Calculations on a (211) slab of YCoAl4 (Pmma, No. 51) (ISPIN = 1) with DFT-r2SCAN yield a work function of 4.23 eV.

With r2SCAN+rVV10, we obtain for Ag2HgGeTe4 (I-42m, No. 121) a bulk modulus of 46 GPa.

Calculations on Hf5Ti2B2 (Cmmm, No. 65) with DFT-r2SCAN yield a magnetic moment of 0.00 μB per atom.

Calculations on NbMnGe (P-62m) with DFT-PBEsol yield a bulk modulus of 183 GPa.

Calculations on LaF (P321, No. 150) with r2SCAN+rVV10 yield a volume of 21.1 Å³ per atom.

Calculations on KTi2F7 (P2/m, No. 10) with r2SCAN+U yield a density of 3.34 g/cm³ and an energy above competing phases of 3 meV/atom.

Calculations on AgPb2O4 (R-3m, No. 166) with DFT-r2SCAN yield a formation energy of -0.77 eV per atom.

With DFT-r2SCAN, we obtain for ordered AgIn0.5Al0.5O2 (Pc, No. 7) a magnetic moment of 0.00 μB per atom.